Relaxed structures from a DFT study of these cases:
- an In dangling bond (backed by two P and one O) with Si in place of the In near the interface of Al2O3 on In-terminated InP(001)
- an In dangling bond (backed by two P and one O) near the interface of Al2O3 on In-terminated InP(001)

They can include metastable forms and reference structures, such as a clean host or a free molecule. Learned potentials proposed many of the starting structures, and made any amorphous part.

A periodic cell (Al58HIn55O98P48Si, charge -1, net moment 1 μB), relaxed in r2SCAN:
261
Lattice="11.8136 0 0 0 11.8136 0 0.3338 0.4991 31.6408" pbc="T T T"
In 0.597 0.229 0.028
In 6.442 5.666 0.005
In 11.475 6.285 0.104
In 9.038 3.09 0.197
O 7.744 10.915 0.19
In 5.819 0.36 0.38
Si 3.731 2.505 0.551
In 8.841 9.291 0.854
In 2.961 9.108 1.019
P 4.591 4.439 1.53
P 7.532 1.735 1.737
P 1.86 1.795 1.729
P 10.313 4.68 1.758
P 1.39 7.378 1.788
P 7.324 7.435 1.775
P 10.705 10.773 1.786
P 4.629 10.604 2.039
In 0.155 3.232 3.078
In 3.07 5.947 3.092
In 9.062 0.272 3.183
In 6.092 3.21 3.224
In 0.093 9.087 3.248
In 8.874 6.085 3.287
In 3.06 0.265 3.387
In 6.006 8.953 3.361
P 10.511 1.764 4.684
P 1.611 4.594 4.697
P 4.445 7.476 4.713
P 10.416 7.588 4.709
P 7.564 10.539 4.67
P 4.616 1.74 4.759
P 7.466 4.638 4.826
P 1.586 10.523 4.778
In 0.127 6.116 6.142
In 0.092 0.23 6.177
In 6.07 0.187 6.167
In 3.078 3.151 6.21
In 9.013 3.16 6.202
In 5.966 6.108 6.241
In 3.056 9.031 6.207
In 8.979 9.078 6.197
P 1.584 1.682 7.684
P 7.519 1.676 7.682
P 4.51 4.631 7.726
P 10.471 4.658 7.678
P 1.566 7.581 7.691
P 7.475 7.612 7.678
P 4.555 10.535 7.657
P 10.442 10.561 7.683
In 3.065 0.196 9.134
In 6.024 3.154 9.147
In 8.97 6.133 9.13
In 11.902 9.072 9.147
In 8.972 0.206 9.17
In 0.11 3.164 9.154
In 3.037 6.115 9.171
In 6.006 9.077 9.163
P 4.526 1.692 10.627
P 7.492 4.662 10.62
P 4.534 7.58 10.643
P 10.436 7.593 10.647
P 7.483 10.548 10.65
P 1.554 10.561 10.628
P 10.448 1.688 10.65
P 1.548 4.665 10.654
In 6.024 0.245 12.103
In 3.036 3.181 12.082
In 8.975 3.198 12.089
In 6.027 6.122 12.131
In 3.004 9.041 12.061
In 8.947 9.057 12.114
In 11.902 0.205 12.15
In 11.892 6.123 12.156
P 4.496 10.528 13.475
P 1.535 1.766 13.589
P 7.493 1.758 13.57
P 4.516 4.639 13.582
P 10.424 4.632 13.644
P 1.545 7.628 13.631
P 7.524 7.569 13.644
P 10.381 10.537 13.618
In 3.06 12.043 14.906
In 3.029 6.102 15.045
In 6.017 9.153 14.967
In 8.941 0.281 15.065
In 5.97 3.163 15.076
In 11.791 9.016 15.127
In 11.866 3.173 15.179
In 8.973 6.063 15.18
P 4.625 7.577 16.445
P 1.431 10.735 16.373
P 4.647 1.465 16.455
P 7.297 10.76 16.466
P 7.443 4.566 16.65
P 1.58 4.694 16.594
P 10.419 1.633 16.667
P 10.504 7.443 16.751
In 2.982 9.11 17.459
In 8.829 9.116 17.555
In 3.04 2.918 17.66
In 6.329 6.424 17.973
In 0.332 0.407 18.199
In 8.846 2.971 18.179
O 1.482 7.955 18.358
In 6.028 0.342 18.464
In 0.486 6.156 18.468
O 7.295 8.108 18.606
O 1.49 2.024 18.787
O 7.753 1.4 19.151
O 4.414 3.314 19.16
H 9.609 4.05 19.294
O 2.643 10.154 19.308
O 8.587 10.252 19.361
O 3.316 5.982 19.672
Al 1.275 9.002 19.744
O 4.281 0.679 19.758
O 5.596 10.244 19.8
O 0.655 4.59 19.916
Al 7.108 9.297 19.921
Al 4.545 4.821 20.004
O 6.021 5.825 19.972
O 11.377 9.342 19.98
O 11.503 11.789 20.12
Al 1.073 2.909 20.244
Al 10.059 10.667 20.336
Al 3.937 10.844 20.327
O 11.685 6.943 20.626
Al 4.332 2.226 20.752
Al 7.904 1.418 20.966
O 11.352 2.47 20.998
O 6.196 2.177 21.125
O 2.215 8.325 21.096
O 2.547 2.924 21.229
Al 3.022 6.799 21.151
O 9.469 0.453 21.34
Al 0.379 5.49 21.404
O 7.101 8.236 21.384
Al 6.14 6.717 21.548
Al 10.912 8.335 21.496
O 4.693 4.014 21.593
O 9.516 9.543 21.605
O 8.471 3.062 21.698
Al 11.311 0.811 21.824
O 3.133 10.64 21.987
Al 10.197 3.258 22.132
Al 6.631 3.673 22.135
O 2.045 5.641 22.136
O 4.476 6.901 22.14
O 7.237 11.947 22.138
O 4.216 1.159 22.346
O 10.851 4.887 22.403
O 1.186 0.901 22.55
Al 3.002 4.067 22.599
O 6.849 5.439 22.56
O 9.801 7.383 22.627
Al 2.104 9.25 22.627
Al 8.413 8.57 22.685
O 0.285 9.058 22.672
Al 5.888 1.056 22.828
Al 8.885 11.519 23.021
Al 2.794 12.119 23.008
O 10.78 11.458 23.213
O 10.903 2.278 23.431
O 6.424 2.667 23.578
Al 10.164 6.022 23.657
O 1.537 3.72 23.754
O 2.823 8.101 23.789
O 4.081 4.734 23.885
O 8.473 9.983 23.86
Al 0.97 2.032 23.963
Al 3.748 6.555 23.995
O 7.541 7.71 24.019
Al 11.709 10.218 23.984
O 8.738 1.114 24.162
O 1.731 10.337 24.229
Al 7.133 6.027 24.264
O 8.843 5.2 24.449
O 2.722 1.231 24.545
O 6.067 0.426 24.593
O 11.642 6.358 24.593
Al 7.237 1.738 24.821
Al 1.104 5.1 24.869
O 5.253 6.854 24.858
Al 10.2 1.644 25.113
Al 2.336 8.974 25.259
Al 8.099 8.962 25.299
O 11.987 1.421 25.407
Al 4.963 4.529 25.404
O 6.697 4.759 25.425
O 2.538 5.958 25.379
O 10.922 9.562 25.408
O 6.287 9.573 25.585
O 9.368 7.599 25.766
Al 8.433 4.143 25.913
Al 11.294 7.762 25.888
O 10.131 3.332 25.961
Al 3.618 1.395 26.071
O 4.559 2.944 26.149
Al 5.344 8.168 26.07
Al 6.011 11.245 26.078
O 7.749 2.508 26.254
O 0.982 4.261 26.433
O 1.174 8.321 26.382
O 3.664 8.748 26.372
O 9.658 0.473 26.506
O 4.495 11.821 26.756
O 8.514 9.753 26.891
Al 10.204 10.532 26.886
Al 0.685 0.975 26.997
O 4.438 5.32 27.009
Al 2.545 5.089 27.15
Al 11.346 3.588 27.234
O 11.033 6.539 27.207
O 6.501 7.453 27.249
O 12.033 11.162 27.205
O 2.32 1.457 27.303
Al 9.269 6.669 27.264
O 8.579 5.073 27.449
O 6.861 12.11 27.413
Al 8.36 1.294 27.623
Al 2.532 8.08 27.766
Al 4.75 3.654 27.915
O 11.46 1.984 28.026
O 1.853 6.424 28.104
Al 5.501 6.331 28.277
Al 7.612 8.92 28.275
O 3.005 3.801 28.359
O 10.725 9.499 28.415
O 4.1 7.539 28.546
Al 5.308 12.19 28.549
Al 12.016 6.136 28.605
O 6.018 9.689 28.613
O 4.806 2.101 28.684
O 6.105 4.633 28.662
O 8.779 7.532 28.667
O 8.499 2.696 28.75
O 11.583 4.427 28.782
Al 0.367 10.381 28.758
Al 2.978 1.956 28.939
Al 7.842 4.27 28.923
O 1.949 9.523 28.858
O 9.16 12.164 29.097
O 3.598 11.96 29.332
Al 10.639 1.239 29.444
Al 5.125 8.552 29.576
O 11.416 7.246 29.745
Al 9.963 8.451 29.684
O 8.409 9.612 29.795
O 11.804 11.736 29.88
O 6.067 7.087 29.951
Al 2.973 10.503 29.979
O 6.365 12.074 30.019
O 1.684 2.224 30.146
Al 7.966 11.283 30.083
Al 0.531 3.597 30.217
O 8.126 4.831 30.625
O 10.898 2.498 30.745
O 4.13 9.379 30.71
O 0.904 4.994 31.118
O 10.292 8.455 31.444
O 2.104 10.851 31.459

A periodic cell (Al58HIn55O98P48Si), relaxed in r2SCAN:
261
Lattice="11.8136 0 0 0 11.8136 0 0.3338 0.4991 31.6408" pbc="T T T"
In 6.316 5.622 0.009
In 0.479 0.075 0.129
In 9.015 3.09 0.123
O 7.914 10.895 0.102
In 11.386 6.622 0.266
In 6.087 0.095 0.421
In 2.978 9.111 1.025
In 8.857 9.282 0.978
P 4.365 4.533 1.422
P 10.358 4.702 1.626
P 1.656 1.777 1.708
P 7.451 1.823 1.698
P 7.288 7.46 1.736
P 1.39 7.45 1.888
P 10.637 10.779 1.911
P 4.602 10.663 2.039
In 0.097 3.228 3.106
In 5.876 3.309 3.107
In 3.138 5.996 3.145
In 8.979 0.362 3.226
In 8.862 6.094 3.221
In 3.009 0.378 3.34
In 6.006 8.989 3.371
In 0.08 9.139 3.368
P 4.564 1.8 4.736
P 10.423 1.839 4.71
P 1.573 4.642 4.668
P 7.391 4.654 4.711
P 4.42 7.582 4.746
P 10.366 7.588 4.705
P 7.522 10.592 4.68
P 1.592 10.618 4.785
In 0.094 6.136 6.149
In 6.015 0.245 6.166
In 11.863 0.295 6.178
In 3.022 3.207 6.205
In 8.908 3.233 6.203
In 5.959 6.15 6.203
In 3.03 9.117 6.247
In 8.944 9.107 6.197
P 1.544 1.734 7.681
P 7.463 1.723 7.681
P 4.489 4.68 7.69
P 10.412 4.697 7.666
P 1.53 7.626 7.674
P 7.442 7.645 7.667
P 4.527 10.604 7.679
P 10.411 10.599 7.662
In 8.937 6.177 9.137
In 11.869 9.112 9.144
In 8.937 0.245 9.156
In 3.023 0.253 9.151
In 5.975 3.204 9.151
In 11.873 3.208 9.151
In 3.013 6.157 9.151
In 5.976 9.114 9.163
P 4.492 1.738 10.631
P 10.414 1.718 10.639
P 1.52 4.705 10.63
P 7.46 4.698 10.615
P 4.505 7.612 10.631
P 10.409 7.633 10.642
P 1.521 10.595 10.622
P 7.459 10.583 10.638
In 11.869 0.237 12.148
In 5.997 0.279 12.095
In 2.998 3.225 12.081
In 8.944 3.229 12.084
In 5.998 6.157 12.13
In 11.869 6.156 12.148
In 2.976 9.073 12.055
In 8.92 9.093 12.113
P 4.476 10.554 13.463
P 1.511 1.793 13.582
P 7.471 1.782 13.563
P 4.491 4.668 13.576
P 10.405 4.659 13.63
P 7.503 7.597 13.636
P 1.525 7.653 13.623
P 10.358 10.565 13.616
In 3.041 0.256 14.897
In 3.008 6.128 15.044
In 5.994 9.178 14.96
In 8.92 0.308 15.064
In 5.947 3.187 15.068
In 11.771 9.038 15.12
In 11.845 3.2 15.172
In 8.957 6.088 15.172
P 4.638 1.48 16.446
P 4.615 7.593 16.438
P 1.422 10.748 16.364
P 7.283 10.774 16.463
P 7.431 4.581 16.639
P 1.568 4.707 16.591
P 10.407 1.655 16.659
P 10.497 7.456 16.743
In 2.972 9.123 17.45
In 8.815 9.123 17.542
In 3.034 2.931 17.653
In 6.318 6.433 17.966
In 0.325 0.422 18.178
In 8.835 2.989 18.172
O 1.485 7.956 18.357
In 6.031 0.347 18.455
In 0.482 6.16 18.469
O 7.29 8.11 18.602
O 1.492 2.025 18.784
O 7.761 1.401 19.144
O 4.413 3.311 19.158
H 9.593 4.059 19.3
O 2.65 10.152 19.308
O 8.593 10.245 19.359
O 3.321 5.977 19.675
Al 1.287 9.001 19.744
O 4.29 0.674 19.753
O 5.602 10.24 19.808
O 0.661 4.584 19.915
Al 7.111 9.294 19.921
Al 4.551 4.817 20.001
O 6.026 5.822 19.969
O 11.389 9.334 19.987
O 11.511 11.78 20.102
Al 1.081 2.906 20.243
Al 10.068 10.651 20.325
Al 3.947 10.838 20.324
O 11.691 6.934 20.627
Al 4.34 2.223 20.742
Al 7.922 1.413 20.955
O 11.366 2.459 21.013
O 6.209 2.171 21.122
O 2.224 8.319 21.099
O 2.552 2.916 21.234
Al 3.03 6.793 21.154
O 9.487 0.443 21.336
Al 0.39 5.482 21.402
O 7.11 8.228 21.386
Al 6.147 6.709 21.543
Al 10.922 8.326 21.495
O 4.703 4.008 21.591
O 9.526 9.535 21.604
O 8.486 3.052 21.702
Al 11.33 0.786 21.797
O 3.14 10.633 21.991
Al 10.211 3.248 22.142
Al 6.644 3.668 22.125
O 2.055 5.632 22.143
O 4.484 6.891 22.146
O 7.257 11.944 22.133
O 4.23 1.158 22.336
O 10.868 4.88 22.409
O 1.193 0.892 22.549
Al 3.012 4.058 22.599
O 6.862 5.431 22.558
O 9.817 7.376 22.636
Al 2.113 9.24 22.63
Al 8.424 8.559 22.678
O 0.293 9.046 22.676
Al 5.904 1.058 22.806
Al 8.901 11.512 23.013
Al 2.809 12.122 22.989
O 10.796 11.457 23.215
O 10.92 2.297 23.462
O 6.434 2.668 23.573
Al 10.179 6.009 23.659
O 1.555 3.709 23.776
O 2.826 8.081 23.794
O 4.09 4.722 23.89
O 8.491 9.974 23.858
Al 0.977 2.023 23.961
Al 3.759 6.54 23.991
O 7.562 7.692 24.023
Al 11.716 10.207 23.98
O 8.757 1.11 24.159
O 1.73 10.314 24.244
Al 7.145 6.009 24.259
O 2.738 1.211 24.536
O 8.86 5.18 24.456
O 6.087 0.421 24.576
O 11.648 6.339 24.619
Al 7.254 1.734 24.803
Al 1.116 5.084 24.885
O 5.262 6.838 24.863
Al 10.224 1.638 25.107
Al 8.12 8.945 25.287
Al 2.339 8.954 25.26
O 12.01 1.415 25.422
Al 4.972 4.508 25.405
O 6.708 4.75 25.433
O 2.549 5.938 25.406
O 10.94 9.551 25.416
O 6.309 9.552 25.575
O 9.392 7.576 25.772
Al 8.443 4.125 25.913
Al 11.303 7.746 25.895
Al 3.652 1.356 26.048
O 10.145 3.314 26.01
Al 6.042 11.229 26.044
O 4.572 2.918 26.145
Al 5.351 8.159 26.056
O 7.755 2.492 26.253
O 1.185 8.294 26.397
O 3.672 8.732 26.372
O 9.684 0.467 26.492
O 0.981 4.263 26.47
O 4.529 11.782 26.731
O 8.529 9.724 26.888
Al 10.213 10.515 26.878
Al 0.712 0.961 27.001
O 4.44 5.285 27.022
Al 2.559 5.06 27.169
O 11.04 6.52 27.241
O 6.507 7.447 27.249
O 2.36 1.389 27.295
Al 11.359 3.592 27.274
Al 9.272 6.638 27.257
O 12.015 11.164 27.253
O 6.901 12.067 27.401
O 8.591 5.042 27.456
Al 8.379 1.285 27.593
Al 2.547 8.057 27.756
Al 4.762 3.6 27.916
O 11.527 1.992 28.08
O 1.869 6.401 28.143
Al 7.585 8.866 28.237
Al 5.505 6.302 28.267
O 3.013 3.735 28.37
O 10.759 9.413 28.398
O 4.106 7.515 28.541
Al 5.363 12.098 28.531
Al 12.028 6.142 28.615
O 6.004 9.688 28.599
O 4.859 2.026 28.653
O 6.105 4.599 28.655
O 8.781 7.485 28.663
O 8.526 2.669 28.767
Al 0.365 10.339 28.777
Al 3.057 1.824 28.922
Al 7.835 4.242 28.92
O 11.678 4.421 28.878
O 1.946 9.483 28.871
O 9.195 12.118 29.026
O 3.67 11.868 29.314
Al 10.65 1.181 29.435
Al 5.129 8.532 29.565
Al 9.928 8.445 29.66
O 8.398 9.556 29.741
O 6.088 7.077 29.921
O 11.396 7.108 29.872
O 11.755 11.659 29.927
Al 2.983 10.455 29.981
Al 8.028 11.226 29.998
O 6.427 12.015 30.021
O 1.735 2.003 30.116
Al 0.595 3.371 30.128
O 8.083 4.829 30.615
O 10.922 2.448 30.733
O 4.137 9.331 30.726
O 1.573 4.389 31.209
O 10.357 8.646 31.39
Si 2.978 3.536 31.545
O 2.1 10.807 31.45

A periodic cell (Al58HIn55O98P48Si), relaxed in r2SCAN:
261
Lattice="11.8136 0 0 0 11.8136 0 0.3338 0.4991 31.6408" pbc="T T T"
In 0.587 0.212 0.013
In 11.497 6.236 0.096
O 7.798 10.866 0.142
In 9.053 3.062 0.157
In 5.958 0.166 0.398
Si 3.646 2.515 0.76
In 8.873 9.236 0.834
In 2.943 9.083 1.001
P 4.481 4.497 1.512
P 7.486 1.749 1.7
P 10.271 4.669 1.747
P 1.744 1.838 1.783
P 1.357 7.384 1.792
P 7.292 7.44 1.762
P 10.682 10.779 1.772
P 4.583 10.609 2.037
In 3.002 5.986 3.148
In 9.022 0.269 3.169
In 6.025 3.185 3.214
In 0.058 3.269 3.157
In 0.059 9.095 3.247
In 8.839 6.086 3.276
In 3.035 0.275 3.409
In 5.981 8.96 3.366
P 10.433 1.762 4.697
P 1.561 4.61 4.729
P 4.408 7.507 4.719
P 10.378 7.591 4.696
P 7.533 10.546 4.66
P 4.577 1.746 4.774
P 7.392 4.646 4.786
P 1.541 10.545 4.767
In 6.043 0.184 6.181
In 11.858 0.244 6.189
In 3.035 3.165 6.235
In 8.935 3.171 6.205
In 0.076 6.136 6.167
In 5.923 6.122 6.245
In 3.017 9.06 6.219
In 8.947 9.081 6.197
P 1.545 1.686 7.684
P 7.474 1.682 7.689
P 4.478 4.642 7.726
P 10.414 4.662 7.666
P 1.53 7.6 7.689
P 7.442 7.616 7.668
P 4.522 10.546 7.66
P 10.406 10.562 7.679
In 3.032 0.206 9.147
In 8.933 6.142 9.139
In 8.943 0.212 9.175
In 5.987 3.163 9.162
In 11.88 3.175 9.153
In 3.003 6.129 9.174
In 5.976 9.08 9.167
In 11.869 9.084 9.159
P 4.494 1.698 10.629
P 10.421 1.692 10.646
P 1.514 4.671 10.641
P 7.463 4.667 10.621
P 4.507 7.583 10.64
P 10.407 7.598 10.643
P 1.527 10.566 10.629
P 7.455 10.551 10.643
In 6.001 0.25 12.105
In 3.005 3.192 12.083
In 8.951 3.203 12.093
In 6.002 6.129 12.137
In 2.982 9.047 12.064
In 8.922 9.063 12.117
In 11.877 0.212 12.155
In 11.867 6.128 12.158
P 4.479 10.529 13.471
P 1.515 1.77 13.586
P 7.475 1.758 13.565
P 4.494 4.64 13.576
P 10.407 4.633 13.64
P 1.527 7.627 13.625
P 7.506 7.571 13.64
P 10.362 10.539 13.614
In 3.046 0.235 14.903
In 3.013 6.105 15.046
In 6.003 9.157 14.966
In 8.928 0.286 15.066
In 5.953 3.166 15.073
In 11.777 9.018 15.124
In 11.852 3.178 15.181
In 8.959 6.065 15.179
P 4.641 1.462 16.448
P 4.617 7.576 16.438
P 1.422 10.732 16.365
P 7.289 10.758 16.463
P 7.433 4.564 16.643
P 1.572 4.691 16.592
P 10.412 1.634 16.663
P 10.497 7.44 16.744
In 2.978 9.11 17.45
In 8.824 9.113 17.548
In 3.042 2.92 17.656
In 6.324 6.424 17.967
In 0.333 0.407 18.189
In 8.841 2.973 18.175
O 1.485 7.949 18.352
In 6.033 0.338 18.46
In 0.482 6.154 18.465
O 7.292 8.105 18.6
O 1.496 2.018 18.779
O 7.76 1.393 19.146
O 4.425 3.306 19.153
H 9.606 4.054 19.288
O 2.648 10.149 19.301
O 8.594 10.242 19.358
O 3.334 5.976 19.664
Al 1.284 8.995 19.739
O 4.29 0.671 19.753
O 5.603 10.238 19.799
O 0.669 4.583 19.909
Al 7.113 9.291 19.918
Al 4.56 4.813 19.996
O 6.037 5.816 19.967
O 11.385 9.333 19.976
O 11.514 11.778 20.111
Al 1.086 2.903 20.237
Al 10.068 10.656 20.328
Al 3.945 10.836 20.32
O 11.698 6.936 20.622
Al 4.343 2.218 20.744
Al 7.918 1.409 20.96
O 11.367 2.46 20.996
O 6.209 2.167 21.123
Al 3.039 6.793 21.142
O 2.23 8.317 21.089
O 2.56 2.916 21.223
O 9.484 0.445 21.335
Al 0.397 5.483 21.397
O 7.114 8.229 21.382
Al 6.155 6.708 21.54
Al 10.924 8.328 21.491
O 4.709 4.007 21.586
O 9.529 9.54 21.605
O 8.485 3.053 21.695
Al 11.328 0.797 21.807
O 3.145 10.632 21.982
Al 10.211 3.249 22.125
Al 6.647 3.666 22.126
O 2.064 5.634 22.132
O 4.492 6.892 22.137
O 7.253 11.942 22.139
O 4.229 1.155 22.343
O 10.87 4.879 22.395
O 1.2 0.893 22.545
Al 3.021 4.059 22.589
O 6.868 5.431 22.555
O 9.815 7.377 22.623
Al 2.12 9.241 22.619
Al 8.426 8.564 22.68
O 0.299 9.051 22.666
Al 5.902 1.054 22.818
Al 8.901 11.513 23.014
Al 2.809 12.112 22.999
O 10.796 11.458 23.213
O 10.92 2.283 23.434
O 6.438 2.665 23.574
Al 10.186 6.012 23.644
O 1.558 3.712 23.751
O 2.84 8.091 23.784
Al 0.982 2.028 23.95
O 4.1 4.723 23.88
O 8.49 9.978 23.859
Al 3.769 6.546 23.98
O 7.558 7.703 24.021
Al 11.726 10.213 23.974
O 8.756 1.109 24.16
O 1.745 10.326 24.227
Al 7.158 6.016 24.254
O 8.868 5.19 24.445
O 2.741 1.216 24.542
O 6.082 0.426 24.594
O 11.664 6.351 24.583
Al 7.255 1.736 24.811
Al 1.127 5.092 24.86
O 5.27 6.84 24.857
Al 10.224 1.635 25.099
Al 2.354 8.965 25.251
Al 8.122 8.955 25.293
O 12.011 1.417 25.402
Al 4.986 4.523 25.393
O 6.721 4.751 25.421
O 2.561 5.948 25.378
O 10.943 9.553 25.402
O 6.31 9.568 25.591
O 9.392 7.591 25.76
Al 8.456 4.13 25.901
Al 11.315 7.752 25.871
O 10.152 3.317 25.97
Al 3.642 1.385 26.058
Al 5.365 8.16 26.056
Al 6.036 11.242 26.073
O 4.58 2.937 26.151
O 7.764 2.498 26.255
O 1.004 4.258 26.432
O 1.195 8.311 26.381
O 3.686 8.742 26.365
O 9.684 0.464 26.498
O 4.525 11.822 26.764
O 8.54 9.735 26.894
Al 10.227 10.517 26.875
Al 0.713 0.963 26.983
O 4.461 5.31 27.006
Al 2.571 5.079 27.137
Al 11.375 3.579 27.233
O 11.055 6.516 27.187
Al 9.293 6.646 27.244
O 6.522 7.449 27.249
O 12.051 11.153 27.199
O 2.347 1.443 27.302
O 8.601 5.053 27.44
O 6.889 12.097 27.421
Al 8.388 1.286 27.605
Al 2.558 8.072 27.753
Al 4.773 3.644 27.906
O 11.505 1.978 28.029
O 1.887 6.414 28.098
Al 5.518 6.319 28.265
Al 7.636 8.879 28.263
O 3.028 3.791 28.362
O 10.759 9.47 28.411
O 4.123 7.535 28.543
Al 5.333 12.189 28.541
Al 12.046 6.126 28.569
O 6.064 9.676 28.639
O 4.837 2.101 28.702
O 6.128 4.622 28.657
O 8.808 7.494 28.658
Al 0.393 10.365 28.744
O 8.545 2.679 28.759
O 11.633 4.416 28.794
Al 3.009 1.94 28.93
Al 7.864 4.252 28.904
O 1.977 9.516 28.854
O 9.19 12.138 29.072
O 3.63 11.954 29.331
Al 10.658 1.226 29.421
Al 5.145 8.543 29.576
O 11.453 7.206 29.741
Al 9.997 8.412 29.668
O 8.452 9.568 29.787
O 6.079 7.07 29.95
O 11.829 11.728 29.865
Al 2.996 10.5 29.97
Al 7.998 11.236 30.021
O 6.398 12.049 30.013
O 1.765 2.227 30.195
Al 0.575 3.581 30.222
O 8.14 4.814 30.613
O 10.938 2.468 30.743
O 4.148 9.373 30.713
O 0.955 4.93 31.193
O 10.311 8.395 31.436
O 2.123 10.858 31.45
In 6.819 6.164 31.622
